Computed values

beta-uranium trioxide (space group P2_1); DFT (LDA) (remark: it relaxed far from the starting structure); E_form: -3.16 eV atom⁻¹; vs measured: formation enthalpy -1220 kJ/mol, or -3.161 eV/atom (β)
perovskite lanthanum rhodate; vdW-DF-cx; length of lattice vector a: 5.781 Å; cell parameter along the b axis: 7.855 Å; cell length c: 5.443 Å; vs measured: a = 3.94 Å (perovskite, only a listed, on the paper's own axes)